{"compound": "Sr3H5Br", "space_group": "No. 63", "method": "hybrid DFT (HSE06)", "calculated smallest valence-to-conduction band separation at the same k-point [eV]": 3.60, "calculated band gap including spin-orbit coupling [eV]": 3.37}
{"compound": "Y5Zr", "space_group": "Cm", "method": "DFT (r2SCAN)", "4d-projected electron count per Y site in the occupied bands": 2.1, "DOS-weighted average of E − EF over occupied Y 4d states [eV]": -1.09, "4d-projected electron count per Zr site in the occupied bands": 3.0, "DOS-weighted average of E − EF over occupied Zr 4d states [eV]": -1.01}
{"compound": "LaSc5Zn6", "space_group": "Immm", "method": "DFT (r2SCAN)", "plasma frequency ωp [eV]": 2.91, "rms band velocity at the Fermi level [×10⁵ m/s]": 2.68, "ρ0λ product [×10⁻¹⁶ Ω m²]": 17.5, "min. plasma freq. [eV]": 2.67, "max. plasma freq. [eV]": 3.07, "resistivity–mean free path product along the best axis [×10⁻¹⁶ Ω m²]": 15.3}
{"compound": "PuSi2", "space_group": "No. 191", "method": "DFT (r2SCAN)", "imaginary part of the interband dielectric function at 3 eV": 14, "imaginary part of the interband dielectric function at 5 eV": 13}
{"compound": "Pd6SnSb2", "space_group": "No. 189", "method": "DFT (r2SCAN)", "principal component of the electric field gradient at the tin site [×10²¹ V/m²]": 12.0, "asymmetry parameter of the electric field gradient at Sn": 0.00, "principal component of the electric field gradient at the antimony site [×10²¹ V/m²]": 17.3, "asymmetry parameter of the electric field gradient at Sb": 0.00, "absolute value of the nuclear quadrupole coupling constant of antimony [MHz]": 227, "position of the highest-frequency peak in the antimony NQR spectrum [MHz]": 68.2}
{"compound": "LiEuNiF6", "space_group": "P-31c", "method": "r²SCAN+U", "conduction-band density-of-states effective mass [m_0]": 32, "effective conduction band density of states (300 K) [cm⁻³]": 4.6e+21, "gap to the next-higher conduction band in the same spin channel [eV]": 0.00, "mh* [m_0]": 14, "hole density-of-states effective mass [m_0]": 14, "effective density of states for holes at T = 300 K [cm⁻³]": 1.4e+21}
{"compound": "Ac2O2Se", "space_group": "No. 164", "method": "r²SCAN+SOC", "magnitude of the valence-band spin splitting [meV]": 0.00, "valence-band spin-splitting coefficient α [eV Å]": 0.00, "conduction-band spin splitting Δc [meV]": 0.00, "spin-splitting strength α in the conduction band [eV Å]": 0.00}
{"compound": "V2FePt9", "space_group": "No. 123", "method": "DFT (r2SCAN)", "plasma frequency ωp [eV]": 3.48, "rms band velocity at the Fermi level [×10⁵ m/s]": 3.26, "ρ0λ product [×10⁻¹⁶ Ω m²]": 14.9, "min. plasma freq. [eV]": 2.07, "max. plasma freq. [eV]": 4.01, "resistivity–mean free path product along the best axis [×10⁻¹⁶ Ω m²]": 11.4}
{"compound": "Ca4Al6O12(SO4)", "space_group": "I-4", "experimental value": "Ca4Al6O12(SO4) (sodalite-like): refractive index = 1.566 (at 589 nm)", "method": "r²SCAN shifted to the HSE06 gap", "zero-frequency electronic refractive index": 1.56, "electronic part of the relative permittivity (εel)": 2.42, "refractive index n (λ = 589 nm)": 1.57, "long-wavelength birefringence": 0.003, "Δn at 589 nm": 0.003, "V-number": 63}
{"compound": "Ti6O", "space_group": "No. 65", "method": "DFT (r2SCAN)", "density of states at the Fermi level [per eV per atom]": 0.70}
{"compound": "Y2Ir3PtAl4", "space_group": "No. 115", "method": "DFT (r2SCAN)", "remark": "metallic, and in good metals electrons carry most of the heat", "bulk modulus divided by modulus of rigidity": 3.39, "speed of sound (longitudinal) [km s⁻¹]": 4.62, "shear wave velocity [km s⁻¹]": 2.13, "average elastic wave velocity vm [km s⁻¹]": 2.40, "Debye temperature θD [K]": 273, "minimum phonon thermal conductivity [W/m·K]": 0.72}
{"compound": "Li3MoBr8", "space_group": "P2", "method": "r²SCAN+U+rVV10", "magnetization [T]": 0.039, "P(EF) [%]": 77}
{"compound": "Cs4CeSm3S8", "space_group": "No. 166", "method": "r²SCAN+rVV10", "ab-plane effective electron mass [m_0]": 0.52, "electron effective mass along [001] [m_0]": 0.63}
{"compound": "Sc3CrC3", "space_group": "No. 63", "method": "DFT (r2SCAN)", "(ρλ)_max (worst transport axis) [×10⁻¹⁶ Ω m²]": 58.1, "transport spin polarization [%]": 23}
{"compound": "Pd2AuIn", "space_group": "P4/mmm", "method": "DFT (r2SCAN)", "formation energy per atom [eV per atom]": -0.48}
{"compound": "C5H5Cs", "space_group": "No. 62", "method": "r²SCAN+rVV10 shifted to the HSE06 gap", "zero-frequency electronic refractive index": 1.76, "electronic part of the relative permittivity (εel)": 3.09, "refractive index n (λ = 589 nm)": 1.80, "long-wavelength birefringence": 0.107, "Δn at 589 nm": 0.118, "V-number": 28}